DFT results

gas-phase abstraction pathway from GeH4 + O to GeH3 + OH
functional: PW6B95-D3(BJ)//ωB97X-D3(BJ)
heat of reaction ΔH at 298 K: -71.1 kJ mol⁻¹

zinc monoxide, carbon-on-oxygen substitution, net magnetization 1 μB (q = +3), 0 μB (q = +2), metastable geometry for q = +3
functional: DD-r²SCAN
remark: one charge is never the lowest (negative U); such barriers missed their lab check, and real ones can be far lower
Marcus-theory energy barrier to electron capture, initial charge +3: 0.16 eV
height of the crossing point above the initial-state minimum in the configuration coordinate diagram, hole capture at q = +2: 0.06 eV
Eb (Marcus), hole capture, q = +2: 0.04 eV

second transition state in the aqueous cleavage of the Si-H bond of Si(OH)3-H by water (helped by NH3), 3 further explicit waters, etchant at 1 mol/L, associative path; at this point: Si-H breaks
functional: ωB97M-V/SMD//B3LYP-D4
Wiberg bond index of the Si–H bond to the leaving group: 0.22
net atomic charge of the silicon centre from intrinsic atomic orbitals: 1.84 e
IAO atomic charge on the departing H atom: -0.47 e

bare α-quartz SiO2(0001), closed by siloxane bridges, reaction Sn(NMe2)4 → Sn(NMe2)3* + NMe2* (dissociative adsorption), 1.44 nm² cell
functional: r²SCAN+rVV10
remark: not checked against measurements
energy of adsorption before reaction, with negative values for bound states: -0.66 eV

niobium monoarsenide (I41md, #109), freestanding 1.73 nm (100) film, at 300 K, for charge transport in the [001] direction in a slab of 10 atomic planes
functional: RPBE on rescaled r²SCAN geometries
remark: not checked against measurements; functionals differ widely on its moments; very sensitive to the Fermi level
ballistic conductance per unit width for a Fermi level shift of -0.2 eV: 2.88 G₀/nm
ballistic conductance per unit width for a Fermi level shift of -0.1 eV: 2.11 G₀/nm
ballistic conductance per unit width for a Fermi level shift of +0.1 eV: 3.21 G₀/nm
ballistic conductance per unit width for a Fermi level shift of +0.2 eV: 3.38 G₀/nm

(111) surface of diamond covered with hydrogen except at the reaction site, reaction B(CH3)3(g) → B(CH3)2* + CH3* (dissociative adsorption) at two neighbouring top atoms (bare C and bare C), slab model with a 0.88 nm² lateral cell
functional: transition-state theory on r²SCAN+rVV10
remark: this method missed its lab check on barriers; a spin crossing wasn't calculated
log10 k (s⁻¹) for barrier crossing from the adsorbed state, 700 °C: 11.3
log10 k (s⁻¹) for barrier crossing from the adsorbed state, 900 °C: 11.7

NH2/H-terminated GaN(10-10) (one NH2 on each surface Ga, one H on each surface N), band of the rock of NH2 bonded to Ga (mixed with the wag of NH2 bonded to Ga; 6 modes per cell), computational cell 1.0 nm² in area
functional: r²SCAN+rVV10
remark: not checked against measurements
surface-normal component of the infrared intensity per cell: 2.3 km/mol

Mg-doped GaAlAs2 (P-4m2, 6.25% of Ga sites substituted, 6.8×10²⁰ cm⁻³), non-SOC calculation, ordered alloy host at its undoped r2SCAN lattice constants, periodic neutral impurity array
functional: r2SCAN
remark: not checked against measurements
free holes per dopant: 1

amorphous multicomponent oxide with In, Ga and Zn cations in a mole ratio of 1:4:1, O atom (bonded to 3 Ga; 2.98 Å from the defect) at an O vacancy (charge 0; the missing O was bonded to 3 Ga; nearest metals Ga at 1.5 Å, Ga at 1.7 Å, Ga at 2.5 Å, Ga at 3.3 Å and Ga at 3.5 Å)
functional: r2SCAN
remark: not checked against measurements; a learned potential made the glass; with the core hole its sign may differ
O 1s binding energy shift in the initial-state approximation, relative to the O mean in the pristine film: 0.47 eV
change in the atom's initial-state O 1s binding energy on introducing the defect: -0.18 eV

gas-phase ReF6···Al(C2H5)3 adduct formed prior to ligand exchange to Re(C2H5)F5 and Al(C2H5)2F, calculated as a doublet
functional: ωB97X-D3(BJ)
Al-F internuclear distance for the bond formed in going from reactants to products: 2.20 angstrom
bond order (Mayer) of the Al–F bond formed on going from reactants to products: 0.15

AlI3 adsorbate on the NiAl(110) slab with mixed Al–Ni termination and a pre-existing adlayer of 3.2 CH2CHCH2 units per nm², slab area 0.94 × 10⁻¹⁴ cm² per cell
functional: r²SCAN+rVV10//rev-vdW-DF2
remark: the same calculation in rev-vdW-DF2 missed its lab check on clean surfaces; the layer rearranges into a higher form than its reference, and a lower one may exist
adsorbate binding energy (negative = attractive): -2.09 eV

a free-standing (011) film of 8 cation layers cut from polar orthorhombic (Pca21) ZrO2, polar axis c, with 2 × (OH⁻ added on the positive face and H⁺ added on the negative face) per 38 Å² cell
functional: r²SCAN+rVV10
remark: not checked against measurements; the bare film is only metastable; it may have no barrier to the lower form; sensitive to the arrangement of H; only metastable
ionization potential change ΔI compared with the bare slab (bulk valence band top to vacuum level, both faces averaged): -0.61 eV

substitutional Rh at a top-layer Ni site of the Ni-terminated δ-Ni2Si(100) surface, axis convention b < a < c
functional: r²SCAN+rVV10 on rescaled rev-vdW-DF2 geometries
remark: the same calculation in rev-vdW-DF2 missed its lab check on pure metals; the clean slab may be magnetic; run without spin, though it may be magnetic
reaction energy for substituting Rh for Ni, consuming solid Rh and forming ferromagnetic solid Ni: -0.22 eV

HfSiO4 (I41/amd), interstitial Ag
functional: HSE06
remark: a lower state may be missing; the carriers may be the host's own; less sure for a partly filled d or f shell; a charge may not be stable; the host's gap may be too narrow; this method missed its lab check
trap level Et − Ev (+3/+2): 0.18 eV
trap depth Ec − Et (+3/+2): 7.06 eV

Cl at the (11-24)[1-100] symmetric tilt grain boundary of hcp Ru, Γ = 1/0.65 atoms/nm²
functional: PBEsol
remark: only its sign in r2SCAN was checked against measurements
free-surface minus interface segregation energy per solute atom (Rice-Wang, negative = embrittling), with the most stable site on either fracture surface: -4.55 eV

cleavage of the Si-C bond of SiF3-CH2Cl by water in aqueous solution, with SiF3-CH2Cl as a cluster model of a low-k film as made or after a plasma, associative reaction in pure water with 3 more waters included explicitly
functional: ωB97M-V/SMD//B3LYP-D4
remark: this method missed its lab check; no saddle was found, so a constrained structure stands in for it
G(TS1) − G(separated reactants) for Si–O formation at 25 °C: 21.4 kJ mol⁻¹

2H-tungsten(IV) selenide, niobium–oxygen defect pair (Nb_W–O_Se), 2H polytype, at the measured lattice, charge -1, Cs symmetry, atom: the defect's O, with 2 W and 1 Nb as neighbours
functional: r2SCAN
Einstein frequency along the stiffest axis (all other atoms fixed): 508 cm^-1
ν̃_E (intermediate-stiffness axis, all other atoms fixed): 483 cm^-1
Einstein-oscillator wavenumber ν̃_E for one atom vibrating along its axis of smallest force constant in an otherwise rigid lattice: 459 cm^-1

Nd/Al co-doped CaTiO3 perovskite (1 Nd replacing Ca and 1 Al replacing Ti per 8 f.u.), one special quasirandom structure, stress-free geometry, space group P1, pseudocubic a ≤ b ≤ c, mechanically clamped single domain at 0 K
functional: PBEsol
remark: the same calculation in r2SCAN+rVV10 missed its lab check; the perovskite cell's tilts and polarity may come from its cation order; the cell is polar, so this may be a frozen ferroelectric's response; r2SCAN+rVV10 overestimates undoped CaTiO3's permittivity
large-signal permittivity along b over ±1 MV/cm: 135
induced polarisation along the b axis at 1 MV/cm, in the stiffer sense: 11.79 μC/cm2
b-axis energy storage density (ESD) at 1 MV/cm in the stiffer sense: 4.75 J/cm³
induced dipole moment per unit volume at 1 MV/cm along the dielectrically softer sense of b: 11.97 μC/cm2
stored energy density U under an electric field of 1 MV/cm in the more polarizable sense along b: 4.73 J/cm³

HfO2 (Pca21), Si on Hf's site next to Si on Hf's site, charge +1, spin 1/2, about C1 symmetry, nucleus: Hf with 7 O at 2.04 to 2.32 Å, 2.32 Å from the atom with the most spin
functional: PBEsol on HSE06 geometries
remark: a lower, rearranged state exists; the electron may be partly the host's own
local spin population from Voronoi analysis: -0.004 electrons

antipolar orthorhombic (Pbca) ZrO2 with La on 12.5% of the cation sites and Mo on 6.25% of the cation sites, stress-free, one quasi-random Zr26La4Mo2O64 cell
functional: PBEsol
remark: not checked against measurements
total energy relative to the ferroelectric orthorhombic phase (Pca21): 4.7 meV per formula unit

Ge(100)-p(2×2) (clean, buckled dimers), surface Ge atom (bonded to 3 Ge, and to F of the adsorbate; 0.7 Å below the adsorbate-free surface's top heavy atom) beside intact adsorbed WF6, 0.78 nm⁻² coverage
functional: r²SCAN ΔSCF on r²SCAN+rVV10 geometries
remark: its lab check passed, but had no case like this; partly dissociated, with a bond stretched by over 18%; a 3p hole stands in for the 3d one
BE(Ge 3d5/2) relative to E_vac of the surface prior to adsorption (single-line experimental calibration): 34.27 eV
binding energy offset of the germanium 3d5/2 photoemission peak from the substrate's own peak: 0.47 eV
Ge 3d5/2 BE shift from the substrate line (initial-state part only): 0.31 eV
screening component of the substrate-referenced germanium 3d5/2 binding-energy shift: 0.16 eV

indium gallium zinc oxide (P2/m, #10), magnesium–nitrogen defect pair (Mg_Zn–N_O), ordered cation arrangement, at the O site with 2 Ga and 2 Zn nearest neighbours, mean distance 1.99 Å, net magnetization 2 μB in charge state +3 and 1 μB in charge state +2, metastable structure in charge state +3
functional: HSE06 + one-dimensional multiphonon theory
remark: one charge is never the lowest (negative U); the pair isn't bound at some charges; the repulsion is overstated; such values missed their lab check badly, and real capture can be far faster
hole capture cross-section σp at 300 K via direct multiphonon emission, defect charge q = +2 before capture: 5.3e-24 cm²
hole capture cross-section σp at 450 K via direct multiphonon emission, defect charge q = +2 before capture: 5.8e-23 cm²
hole trapping coefficient at 300 K via direct multiphonon emission, trap charge state +2 prior to capture: 4.3e-17 cm³/s
activation energy of the hole capture cross section near 300 K for charge state +2: 0.17 eV

ruthenium monosilicide (Pm-3m, #221), vacancy-assisted aluminum migration, replacing ruthenium, with a ruthenium-site vacancy as its partner
functional: PBEsol on r²SCAN geometries
remark: the same calculation in r2SCAN missed its lab check; may not be converged with the cell's size; an upper bound
extrinsic diffusion activation energy (fixed vacancy concentration): 3.63 eV

amorphous indium zinc oxide with an atomic In:Zn ratio of 1:5, H atom (neighbours Zn at 1.71 Å (which has 3 O), Zn at 1.80 Å (2 O), Zn at 1.86 Å (3 O); nearest O at 2.71 and 2.73 Å) at an O vacancy holding two H (charge 0; as two H on metals; the missing O was bonded to 4 Zn; nearest metals Zn at 1.7 Å, Zn at 2.0 Å, Zn at 2.1 Å, Zn at 2.6 Å and In at 3.1 Å)
functional: r2SCAN
remark: such values missed their lab check, which had only other elements; a learned potential made the glass
²H QCC (C_Q): -0.041 MHz
EFG asymmetry parameter η: 0.71

Al-Ta co-doped m-Hf0.5Zr0.5O2 (P21/c), 6.25 cat% Al and 6.25 cat% Ta, lattice-matched to the polar phase's (001) plane under 0% biaxial strain, own minimum-energy orientation, cation disorder from a single Hf14Zr14Al2Ta2O64 SQS
functional: r²SCAN+rVV10
remark: not checked against measurements
smallest of the three pseudocubic lattice parameters: 4.998 angstrom
intermediate edge length of the pseudocubic cell: 5.234 angstrom
longest pseudocubic lattice constant: 5.252 angstrom

ordered Hf0.5Zr0.5O2 (Pc, #7), gallium–hydrogen defect pair (Ga_Hf–H_i), polar orthorhombic phase, Hf and Zr in alternate (001) planes, charge +1, spin 1/2, about C1 symmetry, nucleus: Hf with 7 O at 2.09 to 2.29 Å, 3.49 Å from the atom with the most spin
functional: r²SCAN on HSE06 geometries
remark: a lower, rearranged state exists; the isotropic part lacks core polarization
¹⁷⁷Hf Fermi contact hyperfine interaction: -13.0 MHz
¹⁷⁷Hf anisotropic hyperfine parameter b (A∥ = a + 2b): -0.32 MHz

wurtzite beryllium monoxide, carbon-on-beryllium substitution, q = -2, C relaxed off-site to a vacancy–interstitial-like geometry, no electron–phonon scattering, defect density 1e20 cm⁻³, isotropic average
functional: PBEsol (partly with r²SCAN force constants) + T-matrix and Boltzmann transport
remark: the same calculation in r2SCAN missed its lab check on dopants that give free carriers; the defect's scattering is probably a little low
reduction in lattice thermal conductivity at 300 K: 66 %
defect contribution to the thermal resistivity at 300 K: 5.2 m K/kW

amorphous multicomponent oxide with In, Ga and Zn cations in a mole ratio of 3:2:1, O atom (bonded to 3 In and 1 Zn at 1.93 to 2.55 Å), pristine, quenched model 6
functional: LAK on r²SCAN geometries
remark: such values missed their lab check; a learned potential made the glass
nuclear quadrupole coupling constant C_Q of ¹⁷O: 3.11 MHz

zinc blende Si0.5Ge0.5 (F-43m, #216), rhenium-on-silicon substitution, an ordered alloy, charge 0, spin 1/2, about D2d symmetry
functional: r²SCAN on HSE06 geometries
spin population summed over all Ge atoms: -0.03 electrons
spin population summed over all Re atoms: 0.88 electrons
spin population summed over all Si atoms: 0.14 electrons

interstitially incorporated O close to where an amorphous HfO2 film meets a single layer of WS2, 0.3 Å into the monolayer WS2 from interface 1, bonded to 3 Hf at charge +1, bonded to 3 Hf at charge -2
functional: HISS
remark: one site in one model; shallow levels aren't counted; includes a wider rearrangement of the stack; the defect moves or rebonds away from this site; its depth differs with its charge
stable charge q (EF at the ML WS2 VBM): 0.00 e
stable charge state with the Fermi level at the conduction band minimum of monolayer WS2: -2 e

polar orthorhombic (Pca21) ZrO2 with La on 3.12% of the cation sites and Cl on 1.56% of the anion sites, stress-free, one quasi-random Zr31LaO63Cl cell, uniform polarization reversal with the polar and spacer layers swapping roles
functional: r²SCAN+rVV10
remark: the band's highest image may be no saddle; another path to the same state is lower
transition-state volume per cation: 37.62 Å3
calculated energy gap (at the transition state): 4.6 eV

V_O in amorphous Al-Sn-Zn-O (Al:Sn:Zn = 1:2:4 at. ratio), averaged over 3 sites, each O site surrounded by 2 Sn + 1 Zn, Fermi level at the conduction band minimum, referenced to ½O2
functional: HSE06
remark: a learned potential made the glass; not checked against measurements
formation energy at charge 0: 3.13 eV